tetragonal Ni4InSn6(100) slab (No. 121), 10.1-Å-thick slab / BEEF-vdW (remark: doubtful: it includes the strain energy of another functional's geometry) / surface energy per unit area 0.69 J/m^2
hexagonal Sc2FeCo3(10-10) slab (No. 194), 8.4-Å-thick slab / PET-OMat-S (machine-learned potential) / surface energy per unit area 1.78 J/m^2
tetragonal LaHfRh2(110) slab (No. 123), 6.9-Å-thick slab / r2SCAN+SOC / surface energy per unit area 1.20 J/m^2
BaScAuS3 (Cmcm), (110) surface, 3.8 Å film / DFT (PBEsol) / surface energy per unit area 0.65 J/m^2
Hf4TiC5 (I4/m), (100) surface, 7.2 Å film / SG4 (remark: doubtful: it includes the strain energy of another functional's geometry) / surface energy per unit area 2.73 J/m^2
beta-antimony(III,V) oxide(001) slab (No. 15), 6.5-Å-thick slab / DFT-LDA (remark: doubtful: it includes the strain energy of another functional's geometry) / surface energy per unit area 1.78 J/m^2
tetragonal ordered In0.4Ga0.4Al0.2Sb(100) slab (No. 119), 6.7-Å-thick slab / HSE06 hybrid DFT / surface energy per unit area 0.52 J/m^2
BaSrCa2Sb2O (I4mm), (100) surface, 9.6 Å film / MACE-MPA-0 (machine-learned potential) / surface energy per unit area 0.72 J/m^2
tetragonal Si7C(100) slab (No. 121), 7.8-Å-thick slab / r2SCAN meta-GGA / surface energy per unit area 1.87 J/m^2
rhombohedral Pb3SnO6(11-20) slab (No. 148), 11.9-Å-thick slab / MACE-MPA-0 (machine-learned potential) / surface energy per unit area 0.61 J/m^2
Ga2AlAs3 (Cc), (010) surface, 3.5 Å film / r2SCAN meta-GGA / surface energy per unit area 0.54 J/m^2
trigonal Na2SrO2(11-20) slab (No. 164), 5.6-Å-thick slab / DFT (PBEsol) / surface energy per unit area 0.93 J/m^2
orthorhombic Ni5Ge(100) slab (No. 65), 5.3-Å-thick slab / HSE06 hybrid DFT (remark: doubtful: it includes the strain energy of another functional's geometry) / surface energy per unit area 1.68 J/m^2
rhombohedral In3Se(10-10) slab (No. 166), 5.7-Å-thick slab / r2SCAN+D3(BJ) (remark: doubtful: it includes the strain energy of another functional's geometry) / surface energy per unit area 0.54 J/m^2
monoclinic Ca5Au2(001) slab (No. 15), 3.8-Å-thick slab / HSE06 hybrid DFT (remark: doubtful: it includes the strain energy of another functional's geometry) / surface energy per unit area 0.57 J/m^2
tetragonal AgHg2AlS4(100) slab (No. 121), 8.6-Å-thick slab / r2SCAN meta-GGA / surface energy per unit area 0.39 J/m^2
hexagonal VAl5(10-10) slab (No. 182), 4.2-Å-thick slab / HSE06 hybrid DFT (remark: doubtful: it includes the strain energy of another functional's geometry) / surface energy per unit area 1.45 J/m^2
tetragonal TaNi2Al3(110) slab (No. 123), 6.1-Å-thick slab / vdW-DF3-opt2 (remark: doubtful: it includes the strain energy of another functional's geometry) / surface energy per unit area 2.08 J/m^2
triclinic In6HgTe4(110) slab (No. 2), 4.0-Å-thick slab / MS-PBEl (remark: doubtful: it includes the strain energy of another functional's geometry) / surface energy per unit area 0.10 J/m^2
In3NP2 (Imm2), (010) surface, 11.9 Å film / r2SCAN meta-GGA / surface energy per unit area 0.73 J/m^2
orthorhombic LaNiAu2(110) slab (No. 63), 11.5-Å-thick slab / vdW-DF3-opt2 (remark: doubtful: it includes the strain energy of another functional's geometry) / surface energy per unit area 1.38 J/m^2
triclinic Au3Ge2(110) slab (No. 2), 8.9-Å-thick slab / r2SCAN meta-GGA (remark: doubtful: it includes the strain energy of another functional's geometry) / surface energy per unit area 0.56 J/m^2
θ-aluminium oxide(100) slab (No. 12), 11.5-Å-thick slab / revTPSS (remark: doubtful: it includes the strain energy of another functional's geometry) / surface energy per unit area 0.72 J/m^2 [measured: Al2O3 (phase not stated): mean surface energy 0.905 J/m² (polycrystal)]
CoAg (P3m1), (11-20) surface, 6.7 Å film / DFT (PBEsol) / surface energy per unit area 1.48 J/m^2